Calculated properties

According to DFT-PBEsol, Co3 U1 (space group R$\bar{3}$m, #166) (+4.5% biaxial strain in the (0001) plane, other dimensions held) (remark: doubtful) has a density of states N(E) averaged over approximately E$_F$ ± 0.4 eV of 1.794 states/eV per atom, a spin polarization near the Fermi level of -38.55 %, a highest spin moment of any atom of 1.542 μB, an energy relative to the unstrained structure of 72.53 meV/atom and an average in-plane normal stress (+ tensile, − compressive) of 16.05 GPa.
According to DFT-r2SCAN, Ag2 Ge1 Hg1 Se2 Te2 (space group Ama2, #40) has a density of states N(E) averaged over approximately E$_F$ ± 0.4 eV of 0.336 states/eV per atom and an energy per atom referenced to the Fmm2 atomic arrangement of 77.08 meV/atom.
At the DFT-r2SCAN level, Mn2Co3Si (space group Cmmm) (+3% biaxial strain in the (001) plane) shows a density of states N(E) averaged over approximately E$_F$ ± 0.4 eV of 0.669 states/eV per atom, a spin polarization near the Fermi level of 3.38 % and a highest spin moment of any atom of 3.455 μB.
According to DFT-PBEsol, Hg1 Pb1 Te2 (space group C2/m, #12) (C2/m order) has a density of states N(E) averaged over approximately E$_F$ ± 0.4 eV of 0.338 states/eV per atom.
Measurements on Co1 Pd3 (phase not stated) find an ordered moment of 2 μB (for Co, neutron diffraction). At the DFT-PBEsol level, Co1 Pd3 (space group Pmmn, #59) (spins 90° spiral) shows a density of states N(E) averaged over approximately E$_F$ ± 0.4 eV of 1.562 states/eV per atom, a highest spin moment of any atom of 2.091 μB and a total energy relative to the calculation initialised with parallel magnetic moments of 115.3 meV per Co atom.
At the DFT (LDA) level, Fe1 Mg4 Nb4 Ni4 Ru3 (space group P$\bar{4}$3m, #215) shows a density of states N(E) averaged over approximately E$_F$ ± 0.4 eV of 0.784 states/eV per atom.
At the DFT-PBEsol level, Fe2 Hg1 Pd12 Zn1 (space group I4/mmm, #139) (spins alternating (101) planes) shows a density of states N(E) averaged over approximately E$_F$ ± 0.4 eV of 1.003 states/eV per atom, a highest spin moment of any atom of 3.252 μB and an energy difference E − E(FM start) of 149.6 meV per Fe atom.
According to DFT (LDA), Bi4 Ti1 (space group Ibam, #72) has a density of states N(E) averaged over approximately E$_F$ ± 0.4 eV of 0.691 states/eV per atom.